Simulation summary

| Compound | Method | Adiabatic detrapping energy of the first captured electron [eV] | Relaxation energy of the first added electron [eV] | Defect correlation energy U [eV] | Binding energy Eb [eV] |
|---|---|---|---|---|---|
| threefold oxygen vacancy next to the dopant in La-doped HfO₂ at Δμ(O) = −2 eV | VASP (PBEsol, Makov-Payne) | 1.32 | 0.913 | 0.837 | 1.05 |